NpN2(331) surface (#225) by r2SCAN → WF 4.5 eV
BaY2Bi2O(001) surface (#123) by r²SCAN+rVV10 → WF 2.5 eV
ordered Sn0.75Ge0.25(102) surface (#51) by r2SCAN → WF 4.5 eV
TlZr2O2(112) surface (#139) by r2SCAN → WF 3.6 eV